r2SCAN+rVV10 predicts that magnesium cluster (n = 3) on a bare TiC(100) substrate (most stable structure that is 3D or stands on the surface) has a shortest Mg-Mg distance within the cluster of 2.85 Å, a shortest distance to a surface C atom of 2.15 Å, a net Hirshfeld spin moment on the cluster of 0.0 μB and an adhesion energy against the free cluster frozen in this shape (positive if bound) of 3.75 eV.